Formula	Case	Functional	Remark	Quadrupole coupling constant C_Q of ¹¹⁵In [MHz]	Asymmetry η_Q of the quadrupole coupling tensor
amorphous InGaZnO4 of low density (5.24 g/cm³)	In atom (bonded to 5 O; to 4 O without the defect; 2.41 Å from the defect) at interstitial H (charge -1; as a hydroxyl; nearest metals In at 2.4 Å, In at 2.5 Å, Zn at 2.6 Å, Zn at 2.8 Å and Ga at 3.1 Å)	r2SCAN meta-GGA	such values missed their lab check, which had only other elements; a learned potential made the glass; metals trap two of the electrons, and in HSE06 such forms are almost never as stable as charge +1; includes a lasting rearrangement of the glass	-207	0.24